Simulation summary

Ru(10-11) GB with C_i at site 3 and C_Ru at the small-volume site by PET-MAD (a learned potential) -> grain boundary segregation energy per defect -0.535 eV, E_GB -0.901 J/m2, grain boundary excess volume 1.01 angstrom
a (10-12) grain boundary in Ru with C in hole 3 and S for its tight atom by r2SCAN meta-GGA -> grain boundary segregation energy per defect -0.978 eV, E_GB -0.823 J/m2, grain boundary excess volume 0.988 angstrom, specific resistance γ_R 0.7607 fΩ m²
Mo Σ11(113) grain boundary with S at interstitial site 1 by r2SCAN meta-GGA -> grain boundary segregation energy per defect -2.97 eV, E_GB 0.595 J/m2, grain boundary excess volume 0.631 angstrom, specific resistance γ_R 1.132 fΩ m²
a Σ5(310) grain boundary in Cu, second form, with S for its roomy atom by PET-MAD (a learned potential) -> grain boundary segregation energy per defect -0.906 eV, grain boundary excess volume 1.05 angstrom